Ga3AlSe6 (space group Cm); HSE06@PBE; calculated direct gap Eg,dir: 1.270 eV
BaAl2ZrO6 (space group R32); HSE06@PBE; calculated direct gap Eg,dir: 5.053 eV
CdHg2Zn2S5 (space group Imm2); HSE06@PBE; calculated direct gap Eg,dir: 1.538 eV
BaAl2SnO6 (space group R32), at 4.5 GPa; DFT-PBE; calculated direct gap Eg,dir: 0.316 eV
SnBr4 (space group P21/c); HSE06@PBE; calculated direct gap Eg,dir: 3.688 eV
Cd6SeSTe4 (space group P3), +2.4% uniaxial strain along [1-100]; DFT (LDA); calculated direct gap Eg,dir: 0.249 eV
smithsonite (ZnCO3) (space group R-3c), +1.5% biaxial strain in the (0001) plane; HSE06@PBE; calculated direct gap Eg,dir: 6.749 eV
zinc-blende GaN (space group F-43m), at 8 GPa; GW (G₀W₀@PBE); calculated direct gap Eg,dir: 3.062 eV [observed: GaN (zincblende, F-43m) at ambient pressure: band gap = 3.27 eV (direct)]